Computed values

triclinic cesium tin lead selenide (Cs2SnPbSe6) (No. 1), (001) plane strained biaxially by -2% / DFT-HSE06 (remark: doubtful: it relaxed to a cell whose proportions differ from the given one's by over 8%) / calculated band gap: 1.35 eV